We ran r²SCAN, static, by perturbation theory on GeNb$_3$O$_3$Br$_8$F in P1 and found that its powder's static d is 209.48 pm/V and its largest static d for like polarisations is 495.58 pm/V.

We ran r²SCAN, static, by perturbation theory on GeNb$_9$O$_9$Cl$_{20}$F in Cm and found that its powder's static d is 50.41 pm/V and its largest static d for like polarisations is 116.76 pm/V.

We ran r²SCAN, static, by perturbation theory on CsMg$_5$ZnAl$_5$Te$_{14}$ in P1 and found that its powder's static d is 17.16 pm/V and its static d for like polarisations in the best direction is 25.64 pm/V.

When CsLiBe$_2$I$_6$ in P1 is calculated with r²SCAN, static, by perturbation theory, the powder's static d is 2.20 pm/V and the static d for like polarisations in the best direction is 3.70 pm/V.

When AlSbTeS$_2$ in Cmc2$_1$ is calculated with r²SCAN, static, by perturbation theory, the powder's static d is 13.37 pm/V and the largest static d for like polarisations is 19.93 pm/V.